CaCo2Si2, (100) film, about 10 Å thick, with Ni for the outermost Co / r²SCAN / vacuum work function: 4.07 eV
WRu2Si, (110) film, about 8 Å thick (on the ordered crystal's own axes), with Ni for the outermost Ru / HSE (remark: doubtful) / density of electronic states g(E) within roughly 0.2 eV on either side of the Fermi level: 0.397 states/eV per atom
yttrium vanadium oxide Y<sub>3</sub>VO<sub>6</sub> in R-3, no. 148 / r²SCAN (remark: doubtful) / theoretical energy separation between the highest filled and lowest empty states: 0.875 eV
(110) intermetallic SrAgBi surface in F-43m, no. 216, 7.5 Å slab / r²SCAN / conduction band minimum below the vacuum level: 3.30 eV
davemaoite (CaSiO<sub>3</sub>) in Pm-3m, no. 221, Ir-on-Si substitution (Ir<sub>Si</sub>), on 1 of 7 sublattice sites / BLYP (remark: doubtful: it includes the strain energy of another functional's geometry) / energy of substitution: 6.80 eV
LaAuSTe in Pbcm / r²SCAN / lattice parameter along the a axis: 6.549 Å / cell length b: 7.749 Å / unit cell dimension c: 8.096 Å
magnesium cadmium zinc oxide MgCd<sub>3</sub>Zn<sub>2</sub>O<sub>6</sub> in Pm, no. 6 / r²SCAN / lattice parameter along the a axis: 5.856 Å / cell length b: 3.374 Å / unit cell dimension c: 8.447 Å
Ge4SSe3 in P21/m, sheet, 1 layer / r2SCAN+rVV10 (remark: doubtful: it relaxed to a cell whose proportions differ from the given one's by over 8%) / conduction-band effective mass: 0.29 mₑ